WZrSi2(010) surface [Pmc21], 5.0 Å thick layer; SevenNet-0 (machine-learned potential); surface energy: 2.00 J/m2
TaW3(010) surface [Cmmm], 6.8 Å thick layer; DFT (PBEsol); mean distance to the nearest neighbour: 2.709 Å; distance between the film's outermost nuclei: 4.652 Å; shortest distance between two atoms: 2.679 Å
CdZn2Te3 [P3m1], neutral point defect Zn(Cd), vs. pure elements, 24 atoms/cell; vdW-DF-C09 (remark: doubtful: it includes the strain energy of another functional's geometry); formation energy: -0.05 eV
MoSeTe [P63mc], sheet, 3 layers; PBE+D3(BJ); mean distance to the nearest neighbour: 2.595 Å; height between the outermost atoms: 16.69 Å; mean spacing of the layers: 6.597 Å
CdI2-type H2ZnO2, 2D form, number of layers: 1; r2SCAN+D3(BJ)-ATM; ionization energy: 4.04 eV
Sb2Te3 [R-3m], sheet, 3 layers; LDA (VWN); calculated smallest direct gap: 0.261 eV
InGa3Se3S [P3m1]; PBE+D3(BJ); lattice constant a: 3.800 Å; lattice constant c: 16.02 Å
Mg2Cd2HgTeSe4 [C2]; DFT (PBEsol); volume: 28.7 Å³/atom
tellurium, (001) thin film, film thickness ~10 Å; WC; work function: 4.63 eV
SnGe5Si2 [P3m1], As substituting for Si (site 2 of 2), 1 in 8; r2SCAN meta-GGA (remark: doubtful: it includes the strain energy of another functional's geometry); substitution energy: 0.32 eV
2H-SnS2 [P-3m1], sheet, 4 layers; PBE+D3(BJ); cleavage energy: 0.34 J/m2
PdNiSi2 [P21/m]; DFT-LDA; shortest distance between two atoms: 2.247 Å